Simulation summary

| crystal | space group | case | method | remark | formation energy [eV] |
|---|---|---|---|---|---|
| Al$_{2}$Ga$_{3}$In$_{3}$N$_{8}$ | Pm | neutral In$_{\mathrm{Ga}}$ defect (site 3 of 3), 32-atom simulation cell, with respect to the elemental phases | HSE | doubtful: it includes the strain energy of another functional's geometry | 1.3 |
| Si$_{13}$C | Imm2 | neutral Si$_{\mathrm{i}}$ defect, 28-atom simulation cell, C-rich chemical potentials | MACE-MPA-0 (machine-learned potential) | - | 0.9 |
| SnGeTe$_{2}$ | Pm | neutral v$_{\mathrm{Te}}$ defect (site 4 of 4), 32-atom simulation cell, with respect to the elemental phases | MS1 | doubtful: it includes the strain energy of another functional's geometry | 1.5 |
| In$_{3}$Ru$_{2}$Sc$_{3}$ | P31m | neutral Ru$_{\mathrm{Sc}}$ defect, 24-atom simulation cell, with respect to the elemental phases | GGA-PBEsol | - | 1.9 |
| Ga4AlN4P | Imm2 | neutral Al-on-P antisite, 50-atom cell, from the pure elements | MS-PBEl | doubtful: it includes the strain energy of another functional's geometry | 2.2 |
| AlCoV$_{2}$ | I4/mmm | neutral Va$_{\mathrm{Al}}$ defect, 32-atom simulation cell, with respect to the elemental phases | r²SCAN | doubtful: it includes the strain energy of another functional's geometry | 3.4 |
| Ni$_{6}$FeCr | P4/mmm | neutral Ni$_{\mathrm{Fe}}$ defect, 32-atom simulation cell, with respect to the elemental phases | r²SCAN | - | 0.8 |
| Ti3AuAl2 | P4/mmm | neutral Al-on-Au antisite, 24-atom cell, from the pure elements | GGA-PBEsol | - | 0.0 |
| TlSbTeO$_{6}$ | P312 | neutral Xe$_{\mathrm{i}}$ defect, 27-atom simulation cell, with respect to the elemental phases | SevenNet-0 (machine-learned potential) | - | 3.1 |
| Nb$_{2}$Zr$_{3}$CN$_{4}$ | Cm | neutral v$_{\mathrm{Zr}}$ defect (site 2 of 3), 30-atom simulation cell, with respect to the elemental phases | HSE | doubtful: it includes the strain energy of another functional's geometry | 2.2 |
| NiFeBaP$_{2}$ | C2 | neutral v$_{\mathrm{Ni}}$ defect, 30-atom simulation cell, with respect to the elemental phases | r²SCAN | - | 1.7 |
| Sr$_{2}$H$_{3}$B$_{5}$O$_{11}$ | C2 | neutral v$_{\mathrm{B}}$ defect (site 3 of 3), 42-atom simulation cell, with respect to the elemental phases | r²SCAN | - | 9.2 |